Calculated properties

Mn1 Ni1 V2 (Fm-3m, #225)
functional: DFT-r2SCAN
density: 7.22 g/cm³
energy above competing phases: 149 meV/atom
cohesive energy: 4.37 eV/atom
states at Fermi level: 1.21 per eV per atom

Cu1 P1 Sr1 (P6_3/mmc, #194)
functional: DFT-r2SCAN
density: 4.88 g/cm³
energy above competing phases: -127 meV/atom
cohesive energy: 3.99 eV/atom
states at Fermi level: 0.05 per eV per atom

anti-Ruddlesden-Popper Ca4Sb2O (I4/mmm, #139)
functional: DFT-r2SCAN
density: 3.90 g/cm³
energy above competing phases: -71 meV/atom
cohesive energy: 4.18 eV/atom

KF (Fm-3m)
functional: DFT-r2SCAN
density: 2.57 g/cm³
energy above competing phases: -549 meV/atom
cohesive energy: 3.79 eV/atom
lab value: density = 2.57 g/cm³, cohesive energy = 731 kJ/mol (heats of formation)

Pb2SiSe4 (P21/c)
functional: r2SCAN+rVV10
density: 6.34 g/cm³
energy above competing phases: -16 meV/atom
cohesive energy: 3.73 eV/atom

Ba2 In1 S5 Sb1 (Pnma, #62)
functional: r2SCAN+rVV10
density: 4.44 g/cm³
energy above competing phases: 39 meV/atom
cohesive energy: 4.25 eV/atom

rock-salt KH
functional: DFT-r2SCAN
density: 1.47 g/cm³
energy above competing phases: -90 meV/atom
cohesive energy: 1.88 eV/atom
lab value: density = 1.43 g/cm³ (298 K), cohesive energy = 1.89 eV per atom

CrOF (Pmn21)
functional: r2SCAN+U+rVV10
density: 4.62 g/cm³
energy above competing phases: 50 meV/atom

Pt2 Si1 Y1 (Pnma, #62)
functional: DFT-r2SCAN
density: 12.07 g/cm³
energy above competing phases: -3 meV/atom
cohesive energy: 6.28 eV/atom
states at Fermi level: 0.37 per eV per atom

TiNiB3 (Cmcm)
functional: DFT-r2SCAN
density: 5.55 g/cm³
energy above competing phases: 46 meV/atom
cohesive energy: 6.30 eV/atom
states at Fermi level: 0.32 per eV per atom

As4 Ge1 Se8 (F-43m, #216)
functional: r2SCAN+rVV10
density: 5.04 g/cm³
energy above competing phases: 47 meV/atom
cohesive energy: 3.04 eV/atom

Cu1 Ru6 Ta5 (Immm, #71)
functional: DFT-r2SCAN
density: 14.34 g/cm³
energy above competing phases: 6 meV/atom
cohesive energy: 7.17 eV/atom
states at Fermi level: 0.55 per eV per atom